Simulation summary

Crystal; Space group; Case; Theory; Electronic density of states near the Fermi level (within about 0.4 eV) [states/eV per atom]
Ti5In2Sn; I4/mmm; neutral In_{Ti} defect (next to 4 Sn and 8 Ti), cell size N_atoms = 40; hybrid DFT (HSE06); 0.616